According to transition-state theory on ωB97M-V//r2SCAN+rVV10 (no better than guessing on published processes), the initial uptake of methoxo(methyl)bis(methylcyclopentadienyl)hafnium with no inhibitor on Si(100)-(2×1) with H-Si-Si-H dimers versus OH-terminated amorphous SiO2 (4.1 groups/nm²) (precursor partial pressure 10 Pa) (remark: r2SCAN+rVV10 missed its lab check on sticking probabilities; first steps on ideal surfaces, not a film's selectivity; one patch of a glass that a learned potential made; the reference surface relaxed to a lower form; the slab has a lower form; this approach missed its lab check on selectivity; uptake on H-terminated Si may be too low) has a log10 uptake rate ratio (H-terminated Si/SiO2) at 150 °C of -14.9, a log10 uptake rate ratio (H-terminated Si/SiO2) at 250 °C of -12.0 and a log10 uptake rate ratio (H-terminated Si/SiO2) at 350 °C of -10.0.